Simulation summary

orthorhombic La6GePb2 (No. 38) by LAK → density of states within about 0.2 eV of the Fermi level 0.780 states/eV per atom
Fe2Pt4SeS3 (Cm) by LDA → density of states within about 0.2 eV of the Fermi level 0.565 states/eV per atom
tetragonal NbIr2Al3 (No. 123) by r2SCAN → density of states within about 0.2 eV of the Fermi level 0.215 states/eV per atom, shear modulus (Hill average) 117.4 GPa, Young's modulus (Hill average) 296.0 GPa, elastic constant C11 396.9 GPa, elastic constant C12 113.4 GPa, elastic constant C13 141.3 GPa
tetragonal MoRh6Ga (No. 123), +1.2% uniaxial strain along [100] by HSE06 → density of states within about 0.2 eV of the Fermi level 0.406 states/eV per atom, energy relative to the unstrained cell 2.326 meV/atom, uniaxial stress, positive in tension 4.456 GPa
TiPt2S3Se3 (P3m1), -1.6% biaxial strain in the (0001) plane by SOGGA → density of states within about 0.2 eV of the Fermi level 0.125 states/eV per atom
Ba4Pt (Pm-3m), +1.5% biaxial strain in the (001) plane by r2SCAN-L → density of states within about 0.2 eV of the Fermi level 0.799 states/eV per atom
orthorhombic Cr2PtB2 (No. 71), on the lattice of Cr2NiB2 by LDA → density of states within about 0.2 eV of the Fermi level 0.657 states/eV per atom
hexagonal RaIrNiSe6 (No. 187) by PBEsol → density of states within about 0.2 eV of the Fermi level 0.496 states/eV per atom
WCoPt2 (P4/mmm) by AM05+SOC (remark: not the ground state) → density of states within about 0.2 eV of the Fermi level 1.323 states/eV per atom, largest spin moment on one atom 0.168 μB, largest orbital moment on one atom, in size 0.036 μB
orthorhombic Sb2STe2 (No. 44), on the lattice of Ga2STe2 by r2SCAN → density of states within about 0.2 eV of the Fermi level 0.420 states/eV per atom
tetragonal CoNi2Pd2Cu3 (No. 99) by r2SCAN-L → density of states within about 0.2 eV of the Fermi level 0.693 states/eV per atom, spin polarisation near the Fermi level -49.42 %, largest spin moment on one atom 1.981 μB
tetragonal SrPtIn6 (No. 123) by r2SCAN → density of states within about 0.2 eV of the Fermi level 0.300 states/eV per atom